Formula	Symmetry	System	Method	Remark	Isotropic ²⁹Si hyperfine parameter A_iso [MHz]	b(²⁹Si) (A∥ = a + 2b) [MHz]
diamond cubic Si	Fd-3m, no. 227	Au_Si-Ga_Si complex, charge -1, spin 1/2, about Cs symmetry, nucleus: Si with 4 Si at 2.35 to 2.37 Å, 2.36 Å from the atom with the most spin, mean of 2 alike	DFT-HSE06	the isotropic part lacks core polarization	-17.3	-3.84
4H-CSi	P6₃mc, no. 186	Be_Si-Hᵢ complex, 4H polytype, charge 0, spin 1/2, on the quasi-cubic site of Si, about C1 symmetry, nucleus: Si with 4 C at 1.87 to 1.90 Å, 1.87 Å from the atom with the most spin	PBEsol on HSE06 geometries	the isotropic part lacks core polarization	7.45	-0.59